Computed values

## HfTi₂NiSi₄ (No. 6)
DFT (LDA) results
remark: doubtful: it includes the strain energy of another functional's geometry
excess enthalpy over a mechanical mixture of Pm Ti₃NiSi₄ and Pm Hf₃NiSi₄: 36.38 meV atom⁻¹